DFT results

formula	symmetry	case	method	remark	result
CsRb$_2$BN$_2$	P6$_3$/mmc	(10$\bar{1}$0)-oriented surface	r2SCAN+rVV10	-	surface energy 0.29 J/m²
Cu$_2$AlRhO$_4$	R$\bar{3}$m	-	r²SCAN	-	atomic volume 10.8 Å³ per atom
CdAs2O6	P-31m	-	r2SCAN+rVV10	-	highest hole effective mass in any crystal direction 1.79 m_0; VB1–VB2 splitting at the VBM 0.19 eV; smallest splitting between the lowest and next conduction bands near the conduction band minimum 2.86 eV; minimum energy spacing between the highest and second-highest valence bands near the band edge 0.00 eV
CsLiWO$_4$	P31c	-	HSE06	-	calculated E$_g$ 6.40 eV
Gd$_3$Ni$_2$B$_2$N$_3$	I4/mmm	-	r²SCAN	the magnetic order is undecided	largest local moment 6.92 Bohr magnetons; magnetization 0.66 T; magnitude of the spin polarisation P at the Fermi energy 5 %; energetic preference for ferromagnetism over the lowest-lying alternative ordering -4 meV per magnetic atom
KNa2AuO2	Pnnm	-	r²SCAN	-	ΔE$_f$ -1.21 eV atom⁻¹
CsCd	R$\bar{3}$m	-	r2SCAN+rVV10	-	total magnetic moment per atom 0.00 Bohr magnetons per atom
ZnO doped to 10^18 cm⁻³ with lithium, grown at 1300 °C in 10^0 bar of hydrogen with the anion chemical potential a fraction 0.8 of the way from the anion-poor to the anion-rich limit, and subsequently annealed at 1000 °C	-	-	VASP (PBEsol with hybrid band edges)	hydrogen from H2 or its compound with the anion, whichever gives it the lower chemical potential	acceptor level E$_A$ 0.400 eV
TmScPt	Pnma	-	r²SCAN	-	atomic volume 21.8 Å³ per atom
crystal of WSe$_2$ grown at anion share 0.6 and a temperature of 1100 °C, with tantalum doping of 10^19.4 per cm³	-	-	HSE06 defect energies in mass action	in holes, at the solubility limit	log10 doping limit (cm⁻³) 20.99
crystal of SnS grown at anion share 1 and a temperature of 400 °C, with sodium doping of 10^19.7 per cm³	-	-	HSE (33% exact exchange) with charged-cell correction	-	acceptor level E$_A$ 0.00140 eV
Cs$_2$SnO$_2$	P2$_1$/c	(11$\bar{1}$)-oriented surface	r2SCAN+rVV10	-	surface energy 0.30 J/m²